4H-SiC (P6₃mc), Ga_Si–Oᵢ complex, 4H polytype, charge +1, Cs symmetry, local vibrational mode: the 2nd highest of 3, mostly of atoms other than the defect's O by r²SCAN (remark: may lie within the host's longitudinal optical band) -> harmonic frequency 985 cm⁻¹
HfO₂(1̄11) (monoclinic, hydroxylated, terminal OH 2.3/nm², bridging OH 2.3/nm²), band of the antisymmetric Hf-O stretch of O bonded to four Hf (mixed with the skeletal bend at Hf bonded to two Cl and three O; skeletal bend at Hf bonded to six O; one mode per cell) at the reacting site before the step (O)2HfCl2* + H2O → (O)2HfCl(OH)* + HCl (earlier: HfCl4 binds at O-H and loses Cl as HCl, then the grafted group loses Cl as HCl to another O-H), cell area 1.3 nm² by r²SCAN+rVV10 (remark: such values missed their lab check in r2SCAN+rVV10; less sure, as it couples to atoms that were held) -> harmonic vibrational frequency 564 cm⁻¹, harmonic wavenumber with deuterium substituted for hydrogen 564 cm⁻¹